| crystal | symmetry | case | theory | result |
|---|---|---|---|---|
| Fe2PtNi | Pmmm | +1.6% biaxial strain in the (010) plane, other dimensions held | WC | density of states within about 0.2 eV of the Fermi energy 0.648 states/eV per atom; Fermi-surface average of vF 3.960 10⁵ m/s; spin polarization near the Fermi level -47.30 %; largest atomic spin magnetic moment 2.708 μ_B |
| AuZn3 | Pm-3m | - | DFT-PBE | density of states within about 0.2 eV of the Fermi energy 0.263 states/eV per atom; Fermi-surface average of vF 13.07 10⁵ m/s |